First-principles data

FeB-type manganese monoboride (space group Pnma, #62) (species: O2) was studied in r²SCAN, where its energy liberated on incorporation of O2 equals 7.63 eV per molecule and its gravimetric O2 uptake in the first step equals 60.8 %.